Computed values

Formula; Space group; experimental value; Method; Result
Ti3Mn4Co5Ge4; R3m; -; r2SCAN; "mass density 8.14 g/cm³; energy above the lowest-energy combination of other phases 125 meV/atom; cohesive energy (E_coh) 4.45 eV per atom; electronic density of states at the Fermi level N(EF) 0.29 per eV per atom"
Cs₂SnP₂; Ibam; -; r2SCAN; "mass density 3.93 g/cm³; energy above the lowest-energy combination of other phases 13 meV/atom; cohesive energy (E_coh) 2.79 eV per atom"
LiCa2AlSi2; P21/m; -; r2SCAN; "mass density 2.26 g/cm³; energy above the lowest-energy combination of other phases 17 meV/atom; cohesive energy (E_coh) 3.61 eV per atom; electronic density of states at the Fermi level N(EF) 0.10 per eV per atom"
AgNbO₃; Pmc2₁; AgNbO3 (phase not stated): density 6.8 g/cm³ (theoretical (X-ray) density); MS2; mass density 6.77 g/cm³
K4BeP2; R-3m; -; r2SCAN; "mass density 1.68 g/cm³; cohesive energy (E_coh) 2.52 eV per atom"
Pb₄Hf₃TiO₁₂; Pc; -; r2SCAN; "mass density 9.54 g/cm³; cohesive energy (E_coh) 6.16 eV per atom"
HgIn₄P₄S; R3m; -; r²SCAN+rVV10; "mass density 5.31 g/cm³; energy above the lowest-energy combination of other phases 26 meV/atom; cohesive energy (E_coh) 3.20 eV per atom"
Rb2ZrAs2; P-4m2; -; r²SCAN+rVV10; "mass density 4.29 g/cm³; energy above the lowest-energy combination of other phases 213 meV/atom; cohesive energy (E_coh) 3.39 eV per atom"
Mn17Fe12; I-43m; -; r2SCAN; "mass density 6.99 g/cm³; energy above the lowest-energy combination of other phases 112 meV/atom; cohesive energy (E_coh) 3.71 eV per atom; electronic density of states at the Fermi level N(EF) 0.57 per eV per atom"
ThMg4As4; R-3m; -; r²SCAN+rVV10; "mass density 5.15 g/cm³; energy above the lowest-energy combination of other phases 46 meV/atom; cohesive energy (E_coh) 3.81 eV per atom"
BaSn₅S₆; P2₁; -; r²SCAN+rVV10; "mass density 5.01 g/cm³; energy above the lowest-energy combination of other phases 38 meV/atom; cohesive energy (E_coh) 3.99 eV per atom"
RbGeTe₂; I4̄2m; -; r²SCAN+rVV10; "mass density 5.05 g/cm³; cohesive energy (E_coh) 3.04 eV per atom; electronic density of states at the Fermi level N(EF) 0.227 per eV per atom"